{"compound": "a free-standing (001) film of 8 cation layers cut from polar orthorhombic (Pca21) ZrO2", "system": "polar axis c, 1×2 cell, with 1 × (O²⁻ added on the positive face and O²⁻ taken off on the negative face) per 53 Å² cell", "method": "r²SCAN+rVV10", "remark": "not checked against measurements", "spacing between cation layers 1 and 2 (counted from the polarization's positive face) [Å]": 2.556, "spacing between cation layers 2 and 3 (counted from the polarization's positive face) [Å]": 2.523, "spacing between cation layers 3 and 4 (counted from the polarization's positive face) [Å]": 2.513, "spacing between cation layers 4 and 5 (counted from the polarization's positive face) [Å]": 2.537, "spacing between cation layers 5 and 6 (counted from the polarization's positive face) [Å]": 2.537, "spacing between cation layers 6 and 7 (counted from the polarization's positive face) [Å]": 2.557}
{"compound": "a free-standing (101) film of 7 cation layers cut from monoclinic (P21/c) Hf0.5Zr0.5O2", "system": "Hf and Zr in alternate planes, bare", "method": "r²SCAN+rVV10", "remark": "not checked against measurements", "spacing between cation layers 1 and 2 (counted from the surface, mean of both faces) [Å]": 1.231, "spacing between cation layers 2 and 3 (counted from the surface, mean of both faces) [Å]": 1.976, "spacing between cation layers 3 and 4 (counted from the surface, mean of both faces) [Å]": 1.650}
{"compound": "isolated slab with 8 metal-atom layers built from bulk P21/c HfO₂ in the (110) orientation", "system": "3 H₂O adsorbed on each surface per 38 Å² cell", "method": "r²SCAN+rVV10", "remark": "not checked against measurements", "spacing between cation layers 1 and 2 (counted from the surface, mean of both faces) [Å]": 1.554, "spacing between cation layers 2 and 3 (counted from the surface, mean of both faces) [Å]": 2.062, "spacing between cation layers 3 and 4 (counted from the surface, mean of both faces) [Å]": 1.533, "spacing between cation layers 4 and 5 (counted from the surface, mean of both faces) [Å]": 2.082}
{"compound": "a free-standing (100) film of 8 cation layers cut from α-PbO2-type (Pbcn) TiO2", "system": "indexed on a 4.5 × 5.5 × 4.9 Å cell, bare", "method": "r²SCAN+rVV10", "remark": "not checked against measurements", "spacing between cation layers 1 and 2 (counted from the surface, mean of both faces) [Å]": 2.240, "spacing between cation layers 2 and 3 (counted from the surface, mean of both faces) [Å]": 2.259, "spacing between cation layers 3 and 4 (counted from the surface, mean of both faces) [Å]": 2.266, "spacing between cation layers 4 and 5 (counted from the surface, mean of both faces) [Å]": 2.266}